| Compound | Space group | Functional | Electron density of states mass [m_e] | Effective density of conduction states at 300 K [per cm³] | Distance to the next conduction band of its spin [eV] | Hole mass [m_e] | Hole density of states mass [m_e] | Effective density of valence states at 300 K [per cm³] |
|---|---|---|---|---|---|---|---|---|
| FeV2O5 | Cmcm | r2SCAN+U | 6.4 | 4.1e+20 | 0.00 | 4.4 | 4.8 | 2.6e+20 |